{"compound": "Ti4Si3Ge", "space_group": "Fmmm", "system": "As_{Si} defect (next to 2 Ge, 2 Si and 8 Ti), x_As = 16.7%", "method": "PBE", "density of states within about 0.4 eV of the Fermi level [states/eV per atom]": 0.632}
{"compound": "Na2LiGaAs2", "space_group": "Cmce", "method": "PBEsol", "remark": "doubtful: it includes the strain energy of another functional's geometry", "formation energy [eV/atom]": -0.5}
{"compound": "cattierite (CoS2)", "system": "(001) surface, thickness t = 8.1 Å", "method": "r²SCAN", "density of states within about 0.2 eV of the Fermi level [states/eV per atom]": 0.265, "spin polarisation near the Fermi level [%]": 98.57, "largest spin moment on one atom [μB]": 0.931}
{"compound": "GeHfO4", "space_group": "P6_3mc", "system": "(10-10) surface, thickness t = 5.2 Å", "method": "HSE06@PBE", "computed smallest direct gap [eV]": 2.941}